Simulation summary

- diamond (C), +1.2% uniaxial strain parallel to [111]: DD-r2SCANH theoretical minimum direct energy gap 6.923 eV [lab value: unstrained C (diamond, Fd-3m): smallest direct gap 7.3 eV (Γ25'v to Γ15c)]